1. hexagonal NbPI (P-6m2, #187): PBE+D3(BJ) ρ_calc 6.469 g/cm³, average nearest-neighbor distance 2.657 Å, length of lattice vector a 3.547 Å, unit-cell parameter c 11.82 Å, avg. NN distance at the I site (3 neighbors) 2.814 Å
2. rhombohedral Li2GeWSe6 (R3, #146): GGA-PBEsol ρ_calc 5.657 g/cm³, average nearest-neighbor distance 2.464 Å, length of lattice vector a 6.493 Å, unit-cell parameter c 17.95 Å, avg. NN distance at the Se site (4 neighbors) 2.630 Å